Compound	Space group	Method	Result
ordered Mg2.5Zn0.5Cu2	P4/mmm	r2SCAN	average Bader volume per Mg atom 5.9 Å^3; average Bader volume per Cu atom 24.9 Å^3; average Bader volume per Zn atom 26.6 Å^3
InPr2Ge2	P4/mbm	r2SCAN	average Bader volume per Pr atom 22.5 Å^3; average Bader volume per In atom 29.3 Å^3; average Bader volume per Ge atom 26.3 Å^3
AuRb6I3Cl2	C2/m	r2SCAN+rVV10	average Bader volume per Rb atom 29.9 Å^3; average Bader volume per Au atom 52.1 Å^3; average Bader volume per I atom 61.8 Å^3; average Bader volume per Cl atom 42.2 Å^3
SnCaSr2N	P4/mmm	r2SCAN+rVV10	average Bader volume per Sr atom 20.2 Å^3; average Bader volume per Ca atom 15.5 Å^3; average Bader volume per Sn atom 56.2 Å^3; average Bader volume per N atom 20.9 Å^3